First-principles data

Ga4TeSeS2, neutral vacancy on the Ga sublattice (V_Ga) (next to 1 Ga, 2 S and 1 Te) in a sheet, 32-atom supercell, referenced to the pure elements by r2SCAN (remark: doubtful: it includes the strain energy of another functional's geometry) → E_f 2.37 eV
AgZn4 (110) in I4/m, 8.7 Å thick film by SevenNet-0 (machine-learned potential) → surface energy per unit area 0.80 J/m²
RuSbAs in P21/c, (010) surface, 9.6 Å film by r2SCAN → average nearest-neighbor distance ⟨d_NN⟩ 2.485 Å, distance between the top and bottom atomic planes of the slab 8.417 Å, shortest interatomic distance 2.347 Å
ordered Hf0.75Ti0.25C in C2/m, Zr replacing Ti (Zr_Ti), 1 out of 6 by MACE-MPA-0 (machine-learned potential) → substitution energy -0.05 eV